First-principles data

With r2SCAN, we obtain for 3C-SiC (space group F-43m) doped with 1.5×10²¹ cm⁻³ Mg occupying 3.12% of the Si sites (periodic array of neutral dopants, at the undoped r2SCAN lattice, site symmetry -43m) (remark: not checked against measurements) a mean Mg nearest-neighbour bond length of 2.097 Å, a Mg off-centering distance of 0.00 Å, a spin magnetic moment per dopant atom of 2 Bohr magnetons and an average first-nearest-neighbor (1NN) distance at the host site prior to substitution of 1.887 Å.